Computed values

With r2SCAN, we obtain for vacancy-assisted Li migration in Ti in No. 194 (on the Ti sublattice, in a pair with one Ti vacancy) (remark: a structure wasn't relaxed in its final electronic state) a m_Li at the TS of 0 μB, a relaxation volume ΔV_rel at the transition state of -5.4 Å3 and a d_min(Li-Ti) at the TS of 2.66 Å.